crystal & case & method & remark & result \\
\hline
SiO2(101) (α-cristobalite, 4.9 single Si-OH/nm²) & ordered monolayer of the aminosilane C14H16F17NSi (O-H* + R-SiMe2(NMe2) → O-SiMe2R* + HNMe2, R = 1H,1H,2H,2H-perfluorodecyl), grafting density 2.45 molecules/nm², 2 per simulation cell & rev-vdW-DF2 & this kind of calculation missed its lab check; such changes were mostly too negative & ΔΦ (vacuum level shift, no band bending) -0.08 eV \\
adsorbate-free Ir(111) surface & ordered monolayer of the carboxylic acid C19H38O2 (R-COOH → RCOO* + ½ H2, R = octadecyl), grafting density 4.49 molecules/nm², 2 per simulation cell & rev-vdW-DF2 & this kind of calculation missed its lab check; such changes were mostly too negative & work function shift ΔΦ on coating -2.03 eV \\